Formula & Space group & Theory & Formation energy from the elements [eV/atom] & experiment \\
\hline
Li$_2$BeO$_2$ & No. 72 & r2SCAN meta-GGA & -2.37 & - \\
In$_3$Ge$_2$ & No. 166 & r2SCAN meta-GGA & 0.05 & - \\
Li10Rh2H7 & P-3m1 & DFT (PBEsol) & -0.35 & - \\
MnO2 & Pbcn & r2SCAN+U & -1.78 & MnO2 (phase not stated): formation enthalpy -124.5 kcal/mol, or -1.8 eV/atom (298 K, crystalline) \\
LiMn$_3$Te$_4$ & No. 221 & r2SCAN meta-GGA & -0.59 & - \\
Hf$_6$AlP$_2$ & No. 130 & r2SCAN+rVV10 & -0.91 & - \\
WIr$_3$Si$_4$ & No. 26 & r2SCAN meta-GGA & -0.53 & - \\
VWCr$_2$ & No. 164 & r2SCAN meta-GGA & -0.02 & - \\